1. La₂Pd₂₁Si₆ [Fm-3m, No. 225]: r2SCAN meta-GGA absorption cross section per unit volume of a small sphere in water from 400 to 700 nm 17 μm²/μm³, absorption cross section per unit volume of a small sphere in water from 700 to 1350 nm 4.7 μm²/μm³
2. Ag₅Ca₆ [Immm, No. 71]: r2SCAN meta-GGA absorption cross section per unit volume of a small sphere in water from 400 to 700 nm 57 μm²/μm³, absorption cross section per unit volume of a small sphere in water from 700 to 1350 nm 5.2 μm²/μm³
3. GaOScY₂ [P4/mmm, No. 123]: r2SCAN meta-GGA absorption cross section per unit volume of a small sphere in water from 400 to 700 nm 19 μm²/μm³, absorption cross section per unit volume of a small sphere in water from 700 to 1350 nm 4.2 μm²/μm³
4. Mo₅Ta₆W [Immm, No. 71]: r2SCAN meta-GGA absorption cross section per unit volume of a small sphere in water from 400 to 700 nm 14 μm²/μm³, absorption cross section per unit volume of a small sphere in water from 700 to 1350 nm 4.2 μm²/μm³